{"formula": "tetragonal Sc5GaAs6", "sg": "P4/mmm", "xc": "DFT (r2SCAN)", "formation enthalpy [eV atom⁻¹]": -1.30}
{"formula": "orthorhombic Pb2HgSeTe2", "sg": "Imm2", "xc": "DFT (r2SCAN)", "a-axis length [Å]": 4.485, "lattice parameter b [Å]": 6.245, "c-axis lattice parameter [Å]": 13.26, "volumetric mass density [g/cm3]": 8.488, "⟨dNN⟩ [Å]": 3.072}